Simulation summary

α-cristobalite SiO2(101) with 4.9 single Si-OH groups per nm², reaction O-Mo(NtBu)2(NMe2)* + NH3 → O-Mo(NtBu)2(NH2)* + HNMe2 (co-reactant's ligand exchange; following O-H* + Mo(NtBu)2(NMe2)2 → O-Mo(NtBu)2(NMe2)* + HNMe2; the grafted Mo is bonded to one O of the surface), A = 1.63 nm² per surface cell / transition-state theory on HSE06-D3(BJ)//r2SCAN+rVV10 (remark: r2SCAN+rVV10 missed its lab check on barriers; a higher saddle may lie on the way; a lower path may exist) / log10 of the number of barrier crossings per second per free site from the gas at 1 Torr, 100 °C -5.2 / log10 of the number of barrier crossings per second per free site from the gas at 1 Torr, 200 °C -3.7 / log10 of the number of barrier crossings per second per free site from the gas at 1 Torr, 300 °C -2.7 / log10 of the number of barrier crossings per second per free site from the gas at 1 Torr, 400 °C -2.0 / log₁₀ of the first-order rate constant for reaction from the adsorbed state, in s⁻¹, at 100 °C -2.9 / log₁₀ of the first-order rate constant for reaction from the adsorbed state, in s⁻¹, at 200 °C 0.2
Si(100)-(2×1), with one Cl on each dimer atom, etch step (*Si)2(*SiCl)Si• + HBr(g) → (*Si)2(*SiCl)SiBr + H(g) (the dangling bond taking Br from HBr), 1.18 nm² cell / transition-state theory on r2SCAN+rVV10 (remark: this method missed its lab check on barriers; semilocal DFT tends to lower or remove radicals' barriers) / common logarithm of the reaction frequency per free site in s⁻¹ at 25 °C, gas supplied at 1 Torr -0.1 / common logarithm of the reaction frequency per free site in s⁻¹ at 250 °C, gas supplied at 1 Torr 1.7 / common logarithm of the reaction frequency per free site in s⁻¹ at 600 °C, gas supplied at 1 Torr 2.8 / log10 of the first-order rate constant in s⁻¹ for reaction of the adsorbed reactant at 25 °C 5.6 / log10 of the first-order rate constant in s⁻¹ for reaction of the adsorbed reactant at 250 °C 8.8
hydrogen-covered germanium (001) 2×1 surface, reaction Si3H8(g) + H* → SiH3* + Si2H6(g) (exchange with a surface group; the molecule's Si atom gives one of its own H atoms to the leaving group, and takes the surface's) at a surface Ge atom, A = 2.56 nm² per surface cell / transition-state theory on r2SCAN+rVV10 (remark: not checked against measurements; a higher saddle may lie on the way) / log10 of the number of barrier crossings per second per free site from the gas at 1 Torr, 300 °C -11.8 / log10 of the number of barrier crossings per second per free site from the gas at 1 Torr, 400 °C -9.9 / log10 of the number of barrier crossings per second per free site from the gas at 1 Torr, 500 °C -8.4 / log₁₀ of the first-order rate constant for reaction from the adsorbed state, in s⁻¹, at 300 °C -3.4 / log₁₀ of the first-order rate constant for reaction from the adsorbed state, in s⁻¹, at 400 °C -1.0 / log₁₀ of the first-order rate constant for reaction from the adsorbed state, in s⁻¹, at 500 °C 0.8
H-covered Si(110) surface, apart from the reacting sites, reaction SiH2Cl2(g) → SiH2Cl* + Cl* (dissociative adsorption) at two bonded surface atoms (bare Ge and bare Ge), A = 1.25 nm² per surface cell / transition-state theory on HSE06-D3(BJ)//r2SCAN+rVV10 with a CCSD(T) cluster correction (remark: r2SCAN+rVV10 missed its lab check on barriers) / log10 of the number of barrier crossings per second per free site from the gas at 1 Torr, 400 °C 0.1 / log10 of the number of barrier crossings per second per free site from the gas at 1 Torr, 600 °C 0.4 / log10 of the number of barrier crossings per second per free site from the gas at 1 Torr, 800 °C 0.6 / log10 of the number of barrier crossings per second per free site from the gas at 1 Torr, 1000 °C 0.8 / log₁₀ of the first-order rate constant for reaction from the adsorbed state, in s⁻¹, at 400 °C 8.2 / log₁₀ of the first-order rate constant for reaction from the adsorbed state, in s⁻¹, at 600 °C 9.0